Q: What does PBE give for orthorhombic Mo₂Pd₃ [Cmcm, orthorhombic]?
A: The calculated electronic band gap is 0.0 eV.